SnSi4Ge5 (I-4), B substituting for Si, 8.33% B by LDA => theoretical widest gap in the density of states around E$_F$ 0.384 eV, theoretical HOMO-LUMO gap 0.000 eV
Ge3Si7 (Imm2), As substituting for Si (site 2 of 4), 2.86% As by PBE (remark: doubtful: the k-points may have missed a band edge, or a crossing of bands) => theoretical widest gap in the density of states around E$_F$ 0.583 eV; vs measured: Si0.70Ge0.30 (alloy, amorphous): optical gap = 1.5 eV (film, hydrogenated amorphous alloy)